First-principles data

rhombohedral TaMo in R-3m; PET-OMat-S (machine-learned potential); ΔHf: -0.1 eV per atom